Computed values

- PrCd2 (space group #191): LDA (VWN) magnetic moment 0.87 Bohr magnetons per atom